Ti7SnB12Sb (P3m1), (0001) surface / r²SCAN / surface energy 0.1 J/m²